| compound | symmetry | case | experiment | functional | remark | result |
|---|---|---|---|---|---|---|
| tetragonal barium titanate | #99 | at 8 GPa | BaTiO3 (P4mm) at ambient pressure: density 6.017 g/cm³; BaTiO3 (tetragonal perovskite, P4mm) at ambient pressure: a = 3.992, c = 4.032 Å | PBEsol | - | unit-cell edge length a 3.917 Å; c 3.924 Å; calculated density 6.431 g/cm^3; average nearest-neighbour interatomic distance 2.097 Å; shortest Ba nearest-neighbour distance 2.755 Å; maximum first-shell Ba–neighbour separation r_max 2.790 Å |
| tetragonal titanium dioxide | #141 | at the lattice parameters of HfO₂ | unstrained TiO2 (phase not stated): band gap 3.2 eV (bulk) | PBEsol0 | - | calculated band-gap energy 3.93 eV |
| monoclinic AlSc₆YN₈ | #12 | -0.8% uniaxial deformation along [001] | - | PET-OMAD-S (machine-learned potential) | - | strain energy E_s 0.809 meV atom⁻¹; uniaxial normal stress (compression negative) -2.920 GPa |
| rhombohedral TaWCSi | #160 | - | - | LDA | - | density of states within about 0.2 eV of the Fermi energy 0.711 states/eV per atom; Fermi velocity averaged over the Fermi surface 4.289 10⁵ m/s |
| hexagonal Pd₃Co₅ | #187 | +0.5% uniaxial deformation along [0001] | - | PBE | - | density of states within about 0.2 eV of the Fermi energy 1.086 states/eV per atom; spin polarisation in the vicinity of the Fermi level -57.32 %; maximum local spin moment 1.855 μB; strain energy E_s 0.253 meV atom⁻¹; uniaxial normal stress (compression negative) 1.289 GPa |
| orthorhombic titanium orthosilicate | #65 | - | Ti0.5Si0.5O2 (alloy): static permittivity 23 (sol-gel film calcined at 600 C, 0.5 kHz to 13 MHz, approximate) | PBEsol | doubtful | static relative permittivity 102.5 |
| InGaAlN3 | P3m1 | - | - | PET-MAD-S 1.6+D3(BJ) (machine-learned potential) | without LO-TO splitting | highest-frequency Γ mode without LO–TO splitting 774 cm-1 |
| tetragonal AlGa₂P₃ | #119 | -2.4% (001) biaxial strain, out-of-plane dimension fixed | - | GW (G0W0@PBEsol) | - | calculated band-gap energy 2.12 eV |